First-principles data

According to DFT-PBE, the (010) surface of Mg3ZnO4 (C2/m) (4.5 Å film) has an ionization energy of 4.33 eV.
According to DFT-HSE06, a nanosheet of S1 Se3 Sn2 has an ionization energy of 6.70 eV.